Computed values

[r²SCAN + spin-orbit coupling] monoclinic iridium diphosphide (No. 14), electrons in the conduction band (remark: The undoped crystal's own electrons and holes change the coefficient by 10 μV/K or more up to 10¹⁸ per cm³ at 600 K and up to 10¹⁹ at 900 K, and the second set's often at heavier doping and lower temperature too. Those values, of which some even have their sign reversed, hang on the gap, and on giving electrons and holes the same relaxation time. r2SCAN usually makes a gap too narrow. HSE06 gives these bands a gap of 1.17 eV): thermopower at 600 K for a doping level of 1e+18 cm⁻³ = -563 μV K⁻¹, thermopower at 600 K for a doping level of 1e+19 cm⁻³ = -376 μV K⁻¹, thermopower at 600 K for a doping level of 1e+20 cm⁻³ = -189 μV K⁻¹, thermopower at 600 K for a doping level of 1e+21 cm⁻³ = -65 μV K⁻¹
[r²SCAN + spin-orbit coupling] orthorhombic BaCaPb (No. 62), holes (remark: The undoped crystal's own electrons and holes change the coefficient by 10 μV/K or more up to 10¹⁹ per cm³ at 600 K and up to 10²⁰ at 900 K, and the second set's often at heavier doping and lower temperature too. Those values, of which some even have their sign reversed, hang on the gap, and on giving electrons and holes the same relaxation time. r2SCAN usually makes a gap too narrow. HSE06 gives these bands a gap of 0.38 eV): thermopower at 600 K for a doping level of 1e+18 cm⁻³ = -82 μV K⁻¹, thermopower at 600 K for a doping level of 1e+19 cm⁻³ = 257 μV K⁻¹, thermopower at 600 K for a doping level of 1e+20 cm⁻³ = 231 μV K⁻¹, thermopower at 600 K for a doping level of 1e+21 cm⁻³ = 67 μV K⁻¹
[r²SCAN + spin-orbit coupling] KDyS2 (R-3m), holes: thermopower at 600 K for a doping level of 1e+18 cm⁻³ = 632 μV K⁻¹, thermopower at 600 K for a doping level of 1e+19 cm⁻³ = 435 μV K⁻¹, thermopower at 600 K for a doping level of 1e+20 cm⁻³ = 249 μV K⁻¹, thermopower at 600 K for a doping level of 1e+21 cm⁻³ = 105 μV K⁻¹
[r²SCAN + spin-orbit coupling] AgCSO3F3 (R-3), electrons: thermopower at 600 K for a doping level of 1e+18 cm⁻³ = -607 μV K⁻¹, thermopower at 600 K for a doping level of 1e+19 cm⁻³ = -409 μV K⁻¹, thermopower at 600 K for a doping level of 1e+20 cm⁻³ = -212 μV K⁻¹, thermopower at 600 K for a doping level of 1e+21 cm⁻³ = -48 μV K⁻¹
[r²SCAN + spin-orbit coupling] half-Heusler ZrNiGe (No. 216), holes (remark: The undoped crystal's own electrons and holes change the coefficient by 10 μV/K or more up to 10¹⁸ per cm³ at 600 K and up to 10¹⁹ at 900 K, and the second set's often at heavier doping and lower temperature too. Those values, of which some even have their sign reversed, hang on the gap, and on giving electrons and holes the same relaxation time. HSE06 gives these bands a gap of 0.82 eV): thermopower at 600 K for a doping level of 1e+18 cm⁻³ = 685 μV K⁻¹, thermopower at 600 K for a doping level of 1e+19 cm⁻³ = 514 μV K⁻¹, thermopower at 600 K for a doping level of 1e+20 cm⁻³ = 318 μV K⁻¹, thermopower at 600 K for a doping level of 1e+21 cm⁻³ = 140 μV K⁻¹
[r²SCAN + spin-orbit coupling] cubic Cs₂NaErF₆ (No. 225), electrons in the conduction band: thermopower at 600 K for a doping level of 1e+18 cm⁻³ = -482 μV K⁻¹, thermopower at 600 K for a doping level of 1e+19 cm⁻³ = -287 μV K⁻¹, thermopower at 600 K for a doping level of 1e+20 cm⁻³ = -116 μV K⁻¹
[r²SCAN + spin-orbit coupling] monoclinic BiCdSe₂I (No. 12), electrons in the conduction band (remark: The undoped crystal's own electrons and holes change the coefficient by 10 μV/K or more up to 10¹⁸ per cm³ at 900 K, and the second set's often at heavier doping and lower temperature too. Those values hang on the gap, and on giving electrons and holes the same relaxation time. r2SCAN usually makes a gap too narrow. HSE06 gives these bands a gap of 1.58 eV): thermopower at 600 K for a doping level of 1e+18 cm⁻³ = -614 μV K⁻¹, thermopower at 600 K for a doping level of 1e+19 cm⁻³ = -416 μV K⁻¹, thermopower at 600 K for a doping level of 1e+20 cm⁻³ = -222 μV K⁻¹, thermopower at 600 K for a doping level of 1e+21 cm⁻³ = -32 μV K⁻¹
[HSE06 + spin-orbit coupling] tetragonal SrCuSF (No. 129), electrons in the conduction band: thermopower at 600 K for a doping level of 1e+18 cm⁻³ = -450 μV K⁻¹, thermopower at 600 K for a doping level of 1e+19 cm⁻³ = -256 μV K⁻¹, thermopower at 600 K for a doping level of 1e+20 cm⁻³ = -96 μV K⁻¹
[HSE06 + spin-orbit coupling] rhombohedral BiAlO₃ (No. 160), holes: thermopower at 600 K for a doping level of 1e+18 cm⁻³ = 780 μV K⁻¹, thermopower at 600 K for a doping level of 1e+19 cm⁻³ = 582 μV K⁻¹, thermopower at 600 K for a doping level of 1e+20 cm⁻³ = 388 μV K⁻¹, thermopower at 600 K for a doping level of 1e+21 cm⁻³ = 214 μV K⁻¹
[HSE06 + spin-orbit coupling] rhombohedral CaPd(BO₃)₂ (No. 148), holes: thermopower at 600 K for a doping level of 1e+18 cm⁻³ = 830 μV K⁻¹, thermopower at 600 K for a doping level of 1e+19 cm⁻³ = 632 μV K⁻¹, thermopower at 600 K for a doping level of 1e+20 cm⁻³ = 434 μV K⁻¹, thermopower at 600 K for a doping level of 1e+21 cm⁻³ = 237 μV K⁻¹
[HSE06 + spin-orbit coupling] monoclinic Ag₅ScF₈ (No. 5), electrons in the conduction band: thermopower at 600 K for a doping level of 1e+18 cm⁻³ = -504 μV K⁻¹, thermopower at 600 K for a doping level of 1e+19 cm⁻³ = -308 μV K⁻¹, thermopower at 600 K for a doping level of 1e+20 cm⁻³ = -131 μV K⁻¹
[HSE06 + spin-orbit coupling] cubic Hg₃Te₂Br₂ (No. 199), electrons in the conduction band: thermopower at 600 K for a doping level of 1e+18 cm⁻³ = -591 μV K⁻¹, thermopower at 600 K for a doping level of 1e+19 cm⁻³ = -394 μV K⁻¹, thermopower at 600 K for a doping level of 1e+20 cm⁻³ = -205 μV K⁻¹, thermopower at 600 K for a doping level of 1e+21 cm⁻³ = -71 μV K⁻¹
[HSE06 + spin-orbit coupling] monoclinic cadmium dihydroxide (No. 8), electrons in the conduction band: thermopower at 600 K for a doping level of 1e+18 cm⁻³ = -446 μV K⁻¹, thermopower at 600 K for a doping level of 1e+19 cm⁻³ = -252 μV K⁻¹, thermopower at 600 K for a doping level of 1e+20 cm⁻³ = -92 μV K⁻¹
[r²SCAN + spin-orbit coupling] trigonal MgCd₂O₃ (No. 164), electrons in the conduction band: thermopower at 600 K for a doping level of 1e+18 cm⁻³ = -386 μV K⁻¹, thermopower at 600 K for a doping level of 1e+19 cm⁻³ = -197 μV K⁻¹, thermopower at 600 K for a doping level of 1e+20 cm⁻³ = -63 μV K⁻¹
[r²SCAN + spin-orbit coupling] orthorhombic ScB₂C₂ (No. 55), holes (remark: The undoped crystal's own electrons and holes change the coefficient by 10 μV/K or more up to 10²¹ per cm³ at 300 K, up to 10²¹ at 600 K and up to 10²¹ at 900 K, and the second set's often at heavier doping and lower temperature too. Those values, of which some even have their sign reversed, hang on the overlap, and on giving electrons and holes the same relaxation time. r2SCAN can close a real gap): thermopower at 600 K for a doping level of 1e+18 cm⁻³ = -5 μV K⁻¹, thermopower at 600 K for a doping level of 1e+19 cm⁻³ = -5 μV K⁻¹, thermopower at 600 K for a doping level of 1e+20 cm⁻³ = -5 μV K⁻¹, thermopower at 600 K for a doping level of 1e+21 cm⁻³ = -6 μV K⁻¹
[r²SCAN + spin-orbit coupling] hexagonal SrCuAs (No. 194), holes (remark: The undoped crystal's own electrons and holes change the coefficient by 10 μV/K or more up to 10¹⁹ per cm³ at 300 K, up to 10¹⁹ at 600 K and up to 10²⁰ at 900 K, and the second set's often at heavier doping and lower temperature too. Those values hang on the gap, and on giving electrons and holes the same relaxation time. r2SCAN usually makes a gap too narrow. HSE06 gives these bands a gap of 0.49 eV): thermopower at 600 K for a doping level of 1e+18 cm⁻³ = 61 μV K⁻¹, thermopower at 600 K for a doping level of 1e+19 cm⁻³ = 89 μV K⁻¹, thermopower at 600 K for a doping level of 1e+20 cm⁻³ = 114 μV K⁻¹